Simulation summary

Ba3RuCu2O9 [P-3m1], neutral O vacancy (next to 1 Cu and 1 Ru), 30-atom cell
functional: r²SCAN
remark: doubtful: the cells may be in different spin or electronic states, so their differences needn't come from the stated change
spin polarisation near the Fermi level: 58.75 %
net spin moment of the cell: 4.982 μB

orthorhombic calcium magnesium carbide CaMgC₃ [Pmn2₁]
functional: HSE
formation energy: 0.02 eV/atom

trigonal yttrium manganese arsenide Y₆MnAs₂ [P31m], arsenic-site phosphorus, 1/6 substitution
functional: GGA-PBEsol
substitution energy: 0.02 eV

HgGa2S2Se2 [C2]
functional: DSH
calculated widest gap near the Fermi level: 2.573 eV
calculated gap between filled and empty levels: 2.573 eV

MgHf3Pt2 [Pmc21]
functional: GGA-PBEsol
volume: 19.5 Å³/atom

cubic cobalt silicide Co₁₁Si₅ [Pm3̄m]
functional: r²SCAN
remark: doubtful
volume: 10.6 Å³/atom

rhombohedral strontium tin arsenide SrSn₂As₂ [R3̄m]
functional: MGGAC
calculated gap between filled and empty levels: 0.136 eV

tetragonal hafnium tantalum silicide HfTa₄Si₃ [I4/mcm], (101)-oriented surface, d_slab = 11.3 Å
functional: optB88-vdW
density of states within about 0.2 eV of the Fermi level: 0.666 states/eV per atom

monoclinic titanium indium selenide Ti₃In₂Se₆ [C2/m], (010)-oriented surface, d_slab = 16.0 Å
functional: GGA-PBEsol
surface energy: 0.64 J/m2

trigonal Ga₆P₂AsSb₃ [P3m1], neutral antisite antimony on the phosphorus sublattice (site 1 of 2), 36-atom simulation cell, with respect to the elemental phases
functional: r²SCAN
formation energy: 0.31 eV

hexagonal Zr₃Ir₂RhGa₃ intermetallic [P6̄2m], (101̄0)-oriented surface, d_slab = 18.6 Å
functional: HSE
calculated band gap: 0.00 eV

tetragonal Rh₃In intermetallic [I4/mmm], rhodium-site nickel (site 2 of 2), Ni doping level: 6.67%
functional: r²SCAN
density of states within about 0.4 eV of the Fermi level: 0.997 states/eV per atom